First-principles data

At the r²SCAN level, Ru8Ga in I4/mmm, No. 139 (lattice parameters set to Cu8Ga values) (remark: without LO-TO splitting) shows a highest Γ-point phonon frequency of 338 cm⁻¹. According to EAM (force field), Ta3Pt in Pm-3n, No. 223 (remark: without LO-TO splitting) has a highest Γ-point phonon frequency of 213 cm⁻¹. According to MACE-MPA-0 (machine-learned potential), Nb3Ag2 in I4/mmm, No. 139 has an arithmetic mean of the Voigt and Reuss shear moduli of 45.38 GPa, a Hill Young's modulus EH of 121.6 GPa, an elastic stiffness constant C11 of 184.2 GPa, an elastic stiffness constant C12 of 125.7 GPa, an elastic stiffness constant C13 of 100.4 GPa and an elastic stiffness constant C33 of 143.0 GPa. According to SevenNet-0 (machine-learned potential), CaY2F8 in C2/m, No. 12 (remark: without LO-TO splitting) has a highest Γ-point phonon frequency of 504 cm⁻¹. According to GGA-PBEsol, PbBr2 in P4_2/mnm, No. 136 (remark: without LO-TO splitting) has a highest Γ-point phonon frequency of 149 cm⁻¹. According to DD-r²SCANH, KRb3Pt2H4 in P-4m2, No. 115 has a computed electronic band gap of 3.99 eV. According to HSE06, Sc2HfN3 in Immm, No. 71 has an elastic Debye temperature θD of 727.1 K. According to MACE-MPA-0 (machine-learned potential), Zr6AlO in R-3, No. 148 has an arithmetic mean of the Voigt and Reuss shear moduli of 24.49 GPa, a Hill Young's modulus EH of 67.91 GPa, an elastic stiffness constant C11 of 154.3 GPa, an elastic stiffness constant C12 of 76.65 GPa, an elastic stiffness constant C13 of 61.44 GPa and an elastic stiffness constant C33 of 190.5 GPa.